Computed values

formula & symmetry & method & result \\
\hline
Ba$_8$Au$_3$Zn & #166 & r²SCAN+rVV10 & plasma frequency 2.44 eV; rms Fermi velocity 3.35 ×10⁵ m/s; resistivity times mean free path 29.3 ×10⁻¹⁶ Ω m²; lowest plasma frequency 2.29 eV; highest plasma frequency 2.51 eV; resistivity times mean free path along best axis 27.2 ×10⁻¹⁶ Ω m² \\
LiPuZrS$_4$ & #74 & DFT-r2SCAN & plasma frequency 0.25 eV; rms Fermi velocity 1.47 ×10⁵ m/s; lowest plasma frequency 0.19 eV; highest plasma frequency 0.29 eV; spin polarisation of current 98 % \\
ordered Ba$_{0.2}$Sr$_{0.8}$FeO$_3$ & #123 & r²SCAN+U & plasma frequency 3.14 eV; rms Fermi velocity 6.18 ×10⁵ m/s; resistivity times mean free path 32.5 ×10⁻¹⁶ Ω m²; lowest plasma frequency 2.54 eV; highest plasma frequency 3.40 eV; resistivity times mean free path along best axis 28.7 ×10⁻¹⁶ Ω m² \\
CaLaNi4 & F-43m & DFT-r2SCAN & plasma frequency 3.23 eV; rms Fermi velocity 2.39 ×10⁵ m/s; resistivity times mean free path 12.6 ×10⁻¹⁶ Ω m² \\